First-principles data

Calculations on triclinic C<sub>14</sub>H<sub>13</sub>NO<sub>6</sub>Zn (No. 2) with r2SCAN+rVV10 yield an elastic constant (C11) of 37.5 GPa, an elastic constant (C12) of 25.8 GPa, an elastic constant (C13) of 39.1 GPa, an elastic constant (C22) of 58.1 GPa, an elastic constant (C23) of 35.4 GPa and an elastic constant (C33) of 72.6 GPa.

With DFT (r2SCAN), we obtain for triclinic K<sub>4</sub>UO<sub>5</sub> (No. 2) an elastic constant (C11) of 73.7 GPa, an elastic constant (C12) of 20.5 GPa, an elastic constant (C13) of 22.8 GPa, an elastic constant (C22) of 83.9 GPa, an elastic constant (C23) of 31.0 GPa and an elastic constant (C33) of 90.9 GPa.

With DFT (r2SCAN), we obtain for orthorhombic Mo<sub>3</sub>Cr<sub>2</sub>MnB<sub>4</sub> (No. 38) an elastic constant (C44) of 186 GPa, an elastic constant (C55) of 214 GPa and an elastic constant (C66) of 241 GPa.

Calculations on alpha-HIO<sub>3</sub> with r2SCAN+rVV10 yield an elastic constant (C11) of 42.2 GPa, an elastic constant (C12) of 22.8 GPa, an elastic constant (C13) of 13.3 GPa, an elastic constant (C22) of 73.7 GPa, an elastic constant (C23) of 11.8 GPa and an elastic constant (C33) of 57.1 GPa.